densified vitreous SiO₂, one CH4 molecule, most stable site in a single supercell, center 2.97 Å from the nearest unperturbed host atom, shortest guest–host distance d(H–O) = 2.52 Å, static by r2SCAN+rVV10 (remark: the glass is a bond-switching model) → harmonic wavenumber of the guest with the glass held still (7th highest mode) 1320 cm-1, harmonic wavenumber of the guest with the glass held still (8th highest mode) 1300 cm-1, harmonic wavenumber of the guest with the glass held still (9th highest mode) 1300 cm-1, harmonic wavenumber of the guest with the glass held still (10th highest mode) 280 cm-1, harmonic wavenumber of the guest with the glass held still (11th highest mode) 200 cm-1, harmonic wavenumber of the guest with the glass held still (12th highest mode) 180 cm-1